r²SCAN + a Boltzmann size-effect model gives elemental tantalum (Ta) in Im-3m (monocrystalline with (111) top facet, current flow along [10-1], zero surface specularity) (remark: not checked against measurements) a ρ(295 K) of a square wire, w = h = 5 nm of 22.2 μΩ cm, a ρ(295 K) of a square wire, w = h = 10 nm of 17.9 μΩ cm and a ρ(295 K) of a square wire, w = h = 20 nm of 15.8 μΩ cm.

RPBE + a Boltzmann size-effect model predicts that CaCu5-type YCu<sub>5</sub> (orientation-averaged, single crystal, diffuse surface scattering (p = 0)) (remark: not checked against measurements; its bulk resistivity comes from a calculation that missed its lab check) has a ρ(295 K) of a square wire, w = h = 5 nm of 34.7 μΩ cm, a ρ(295 K) of a square wire, w = h = 10 nm of 22.7 μΩ cm, a ρ(295 K) of a square wire, w = h = 20 nm of 16.7 μΩ cm and a ρ(295 K) of a square wire, w = h = 50 nm of 13.2 μΩ cm.

r²SCAN + a Boltzmann size-effect model gives CaRh2Ge2 in I4/mmm (averaged over orientations, single crystal with fully diffuse surfaces) (remark: not checked against measurements; its bulk resistivity comes from a calculation that missed its lab check) a ρ(295 K) of a square wire, w = h = 5 nm of 52.1 μΩ cm, a ρ(295 K) of a square wire, w = h = 10 nm of 33.0 μΩ cm, a ρ(295 K) of a square wire, w = h = 20 nm of 23.3 μΩ cm and a ρ(295 K) of a square wire, w = h = 50 nm of 17.5 μΩ cm.

r²SCAN + a Boltzmann size-effect model predicts that CaNi<sub>2</sub>Ge<sub>2</sub> in I4/mmm (monocrystalline with (101) top facet, current flow along [010], zero surface specularity) (remark: not checked against measurements; its bulk resistivity comes from a calculation that missed its lab check) has a ρ(295 K) of a square wire, w = h = 5 nm of 37.1 μΩ cm, a ρ(295 K) of a square wire, w = h = 10 nm of 28.2 μΩ cm and a ρ(295 K) of a square wire, w = h = 20 nm of 23.7 μΩ cm.

r²SCAN + a Boltzmann size-effect model gives hexagonal tungsten monocarbide ((11-20)-oriented single crystal, current in the (11-20) plane at 90° to [0001], completely diffuse boundary scattering at the surfaces) (remark: not checked against measurements; its bulk resistivity comes from a calculation that missed its lab check) a ρ(295 K) of a square wire, w = h = 5 nm of 55.8 μΩ cm, a ρ(295 K) of a square wire, w = h = 10 nm of 34.9 μΩ cm and a ρ(295 K) of a square wire, w = h = 20 nm of 23.8 μΩ cm.

r²SCAN + a Boltzmann size-effect model gives L12 TiIr<sub>3</sub> in Pm-3m ((110)-oriented single crystal, current in the (110) plane at 90° to [001], completely diffuse boundary scattering at the surfaces) (remark: not checked against measurements; its bulk resistivity comes from a calculation that missed its lab check) a ρ(295 K) of a square wire, w = h = 5 nm of 29.0 μΩ cm, a ρ(295 K) of a square wire, w = h = 10 nm of 20.7 μΩ cm and a ρ(295 K) of a square wire, w = h = 20 nm of 16.5 μΩ cm.

r²SCAN + a Boltzmann size-effect model predicts that tungsten aluminium boride MAB phase (monocrystalline with (101) top facet, current flow along [10-1], zero surface specularity) (remark: not checked against measurements; its bulk resistivity comes from a calculation that missed its lab check) has a ρ(295 K) of a square wire, w = h = 5 nm of 42.7 μΩ cm, a ρ(295 K) of a square wire, w = h = 10 nm of 29.6 μΩ cm and a ρ(295 K) of a square wire, w = h = 20 nm of 22.6 μΩ cm.

r²SCAN + a Boltzmann size-effect model predicts that NiAs-type AuSn (monocrystalline with (10-11) top facet, current flow along [-12-10], zero surface specularity) (remark: not checked against measurements; its bulk resistivity comes from a calculation that missed its lab check) has a ρ(295 K) of a square wire, w = h = 5 nm of 33.8 μΩ cm, a ρ(295 K) of a square wire, w = h = 10 nm of 22.0 μΩ cm and a ρ(295 K) of a square wire, w = h = 20 nm of 16.2 μΩ cm.